First-principles data

| formula | space group | case | functional | work function φ [eV] |
|---|---|---|---|---|
| orthorhombic Ti6Ru5Ir | Immm | (001) slab, film 12.9 angstroms in thickness | HSE06 | 4.6 |